Simulation summary

amorphous SiO$_2$ with a methylated surface, used as a model of SiOCH, having 2.8 Si-CH$_3$ and 1.4 OH per square nanometer, reaction Ru(chd)(CO)3 → Ru(chd)(CO)2* + CO (Ru(chd)(CO)3 = tricarbonyl(1,3-cyclohexadiene)ruthenium) at a full inhibitor layer of (dimethylamino)trimethylsilane (bound by SiMe3(NMe2) + H* → SiC3H9* + C2H7N; 0.7 per nm²), 1.45 nm² surface unit cell, gas-phase pressure of 10 Pa
functional: transition-state theory on r2SCAN+rVV10
remark: not checked against measurements; a product has no bond to the surface, and might desorb; one patch of a glass that a learned potential made; the slab may have a lower form; with estimated vibrations
log₁₀ of the net reaction rate per surface site (s⁻¹) at 150 °C, side reactions ignored: -15.2
log₁₀ of the net reaction rate per surface site (s⁻¹) at 250 °C, side reactions ignored: -12.5
log₁₀ of the net reaction rate per surface site (s⁻¹) at 350 °C, side reactions ignored: -10.7

amorphous Si3N4 with 4.3 NH2 and 4.3 NH per nm², reaction N-H* + Si3H8 → N-SiH(SiH3)2* + H2, 1.16 nm² cell, gas at 10 Pa
functional: transition-state theory on optB88-vdW//r2SCAN+rVV10
remark: r2SCAN+rVV10 missed its lab check on sticking probabilities; a higher saddle may lie on the way; a lower path may exist; its edge-sharing tetrahedra may be unusually reactive; one patch of a glass that a learned potential made; the slab has a lower form; with estimated vibrations
log₁₀ of the net reaction rate per surface site (s⁻¹) at 150 °C, side reactions ignored: -10.8
log₁₀ of the net reaction rate per surface site (s⁻¹) at 250 °C, side reactions ignored: -9.1
log₁₀ of the net reaction rate per surface site (s⁻¹) at 350 °C, side reactions ignored: -7.9
log₁₀ of the net reaction rate per surface site (s⁻¹) at 450 °C, side reactions ignored: -7.1

W (110), bare, reaction [C2H3O2]* + Hf(NMe2)4 → NMe2* + [C2H3O2]Hf(NMe2)3* (Hf(NMe2)4 = tetrakis(dimethylamido)hafnium) at a full inhibitor layer of acetic acid (bound by AcOH → C2H3O2* + ½ H2; 7.4 per nm²), less one molecule per cell,, 1.48 nm² surface unit cell, gas-phase pressure of 10 Pa
functional: transition-state theory on rev-vdW-DF2//r2SCAN+rVV10
remark: not checked against measurements; from a constrained structure, not a true saddle; the final products' energy is unknown; with estimated vibrations
log₁₀ of the net reaction rate per surface site (s⁻¹) at 150 °C, side reactions ignored: -65.4
log₁₀ of the net reaction rate per surface site (s⁻¹) at 250 °C, side reactions ignored: -54.2
log₁₀ of the net reaction rate per surface site (s⁻¹) at 350 °C, side reactions ignored: -46.5

a-Al$_2$O$_3$ with a surface OH coverage of 7.2 per nm², reaction C5H7O2* + H2 → Hacac + H* at a full inhibitor layer of acetylacetone (enol) (bound by Hacac + OH* → C5H7O2* + H2O; 3.6 per nm²), 1.11 nm² surface unit cell, gas-phase pressure of 10 Pa
functional: transition-state theory on HSE06-D3(BJ)//r2SCAN+rVV10
remark: r2SCAN+rVV10 missed its lab check on layers' densities and losses; one patch of a glass that a learned potential made; the loss may only thin the layer; the slab has a lower form
log₁₀ of the net reaction rate per surface site (s⁻¹) at 150 °C, side reactions ignored: -17.8
log₁₀ of the net reaction rate per surface site (s⁻¹) at 250 °C, side reactions ignored: -13.9
log₁₀ of the net reaction rate per surface site (s⁻¹) at 350 °C, side reactions ignored: -11.2
log₁₀ of the net reaction rate per surface site (s⁻¹) at 450 °C, side reactions ignored: -9.3

Ru (0001), bare, reaction MeSH → CH3S* + H* (by C-H scission; MeSH = methanethiol), 1.01 nm² surface unit cell, gas-phase pressure of 10 Pa
functional: transition-state theory on r2SCAN+rVV10
remark: this method missed its lab check on sticking probabilities; assumes that the H is carried off; with estimated vibrations
log₁₀ of the net reaction rate per surface site (s⁻¹) at 150 °C, side reactions ignored: 4.6
log₁₀ of the net reaction rate per surface site (s⁻¹) at 250 °C, side reactions ignored: 4.5
log₁₀ of the net reaction rate per surface site (s⁻¹) at 350 °C, side reactions ignored: 4.5
log₁₀ of the net reaction rate per surface site (s⁻¹) at 450 °C, side reactions ignored: 4.5

a-HfO$_2$ with a surface OH coverage of 6.7 per nm², reaction O-H* + HfCp(NMe2)3 → O-Hf(C5H5)(NMe2)2* + HNMe2 (HfCp(NMe2)3 = (cyclopentadienyl)tris(dimethylamido)hafnium) at a full inhibitor layer of butyltrihydroxysilane (bound by Si(nBu)(OH)3 + OH* → SiC4H11O3* + H2O; 4.2 per nm²), 1.19 nm² surface unit cell, gas-phase pressure of 10 Pa
functional: transition-state theory on HSE06-D3(BJ)//r2SCAN+rVV10
remark: not checked against measurements; from a constrained structure, not a true saddle; one patch of a glass that a learned potential made; the final products' energy is unknown; the reference layer relaxed to a lower form; with estimated vibrations
log₁₀ of the net reaction rate per surface site (s⁻¹) at 150 °C, side reactions ignored: -83.8
log₁₀ of the net reaction rate per surface site (s⁻¹) at 250 °C, side reactions ignored: -69.1
log₁₀ of the net reaction rate per surface site (s⁻¹) at 350 °C, side reactions ignored: -59.2

bare Cu(111), reaction [I]* + HfCp(NMe2)3 → NMe2* + [I]Hf(C5H5)(NMe2)2 (HfCp(NMe2)3 = (cyclopentadienyl)tris(dimethylamido)hafnium) at a full inhibitor layer of iodoethane (bound by EtI → C2H5* + I*; 2.7 per nm²), 1.48 nm² cell, gas at 10 Pa
functional: transition-state theory on rev-vdW-DF2//r2SCAN+rVV10
remark: not checked against measurements; from a constrained structure, not a true saddle; with estimated vibrations
log₁₀ of the net reaction rate per surface site (s⁻¹) at 150 °C, side reactions ignored: -18.2
log₁₀ of the net reaction rate per surface site (s⁻¹) at 250 °C, side reactions ignored: -15.2
log₁₀ of the net reaction rate per surface site (s⁻¹) at 350 °C, side reactions ignored: -13.2